DFT results

low-density amorphous InGaZnO₄ (4.75 g/cm³), Zn atom (bonded to 4 O; 3.51 Å from the defect) at an O vacancy holding one H (charge +1; as H on metal; the missing O was bonded to 1 In and 2 Ga; nearest metals In at 2.0 Å, Ga at 2.7 Å, Ga at 2.9 Å, Zn at 3.2 Å and Zn at 3.3 Å) by LAK on r²SCAN geometries (remark: such values missed their lab check; a learned potential made the glass; includes a lasting rearrangement of the glass) => quadrupole coupling C_Q of ⁶⁷Zn 46.9 MHz